Ba4 Gd1 O12 Pd3 (space group No. 12)
functional: r2SCAN
magnetic moment at the Gd site: 6.79 μ_B

Au2 Ga3 Mg3 Pd1 (space group No. 189)
functional: r2SCAN
cell volume per atom: 17.1 Å³/atom